First-principles data

When SnGe₄S₂Te₃ (R3m) is calculated with PET-OMAD-S (machine-learned potential), the shear modulus (VRH average) is 20.63 GPa, the polycrystalline Young's modulus (Hill) is 52.90 GPa, the elastic stiffness coefficient c11 is 85.77 GPa, the elastic stiffness coefficient c12 is 24.99 GPa, the elastic stiffness coefficient c13 is 29.26 GPa and the elastic stiffness coefficient c33 is 43.29 GPa. When GaAl₃Sb₃As (R3m) is calculated with PET-MAD-S 1.6 (machine-learned potential), the shear modulus (VRH average) is 29.89 GPa, the polycrystalline Young's modulus (Hill) is 75.69 GPa, the highest zone-center phonon frequency of the computed cell is 338.7 cm-1, the formation energy referenced to the P4̄3m phases of Al₃GaSb₄ and Al₃GaAs₄ is 22.36 meV per atom, the Poisson's ratio (Voigt–Reuss–Hill average) is 0.266 and the empirical-model Hv is 4.513 GPa. We ran PET-OMat-S (machine-learned potential) on SnAg₂BeTe₄ (I4̄) and found that its shear modulus (VRH average) is 16.60 GPa, its polycrystalline Young's modulus (Hill) is 43.91 GPa, its elastic stiffness coefficient c11 is 56.79 GPa, its elastic stiffness coefficient c12 is 34.52 GPa, its elastic stiffness coefficient c13 is 34.01 GPa and its elastic stiffness coefficient c33 is 52.17 GPa. We ran MEAM (force field) on NiCoFe₈Mn₄ (C2) and found that its shear modulus (VRH average) is 49.53 GPa, its polycrystalline Young's modulus (Hill) is 135.0 GPa, its highest zone-center phonon frequency of the computed cell is 255.4 cm-1, its formation energy referenced to the Imm2 phases of Mn₂Fe₄Co and Mn₂Fe₄Ni is 0.258 meV per atom, its Poisson's ratio (Voigt–Reuss–Hill average) is 0.363 and its longitudinal wave speed cL in a polycrystal is 5.413 km/s. When HgCd₅S₃Se₃ (Cm) is calculated with Stillinger-Weber (force field), the shear modulus (VRH average) is 33.07 GPa, the polycrystalline Young's modulus (Hill) is 83.33 GPa, the highest zone-center phonon frequency of the computed cell is 357.8 cm-1, the formation energy referenced to the R3m phases of Hg₂SSe and Cd₂SSe is -1.553 meV per atom, the Poisson's ratio (Voigt–Reuss–Hill average) is 0.260 and the longitudinal wave speed cL in a polycrystal is 4.204 km/s. When HgZn₂MgSTe₃ (Pm) is calculated with PBEsol, the shear modulus (VRH average) is 18.29 GPa, the polycrystalline Young's modulus (Hill) is 48.59 GPa, the highest zone-center phonon frequency of the computed cell is 336.9 cm-1, the formation energy referenced to the Pm phases of MgZn₃STe₃ and MgHg₃STe₃ is -3.855 meV per atom, the Poisson's ratio (Voigt–Reuss–Hill average) is 0.329 and the longitudinal wave speed cL in a polycrystal is 3.563 km/s. We ran PET-OMat-S (machine-learned potential) on IrCoTa₂Ge₂ (Pmc2₁) and found that its shear modulus (VRH average) is 88.78 GPa, its polycrystalline Young's modulus (Hill) is 234.9 GPa, its highest zone-center phonon frequency of the computed cell is 284.4 cm-1, its formation energy referenced to the Pnma phases of TaCoGe and TaIrGe is -3.186 meV per atom, its Poisson's ratio (Voigt–Reuss–Hill average) is 0.323 and its longitudinal wave speed cL in a polycrystal is 4.921 km/s. When IrTiO₄ (I4₁md) is calculated with PBEsol, the shear modulus (VRH average) is 85.95 GPa, the polycrystalline Young's modulus (Hill) is 232.2 GPa, the elastic stiffness coefficient c11 is 495.1 GPa, the elastic stiffness coefficient c12 is 50.25 GPa, the elastic stiffness coefficient c13 is 228.0 GPa and the elastic stiffness coefficient c33 is 334.6 GPa.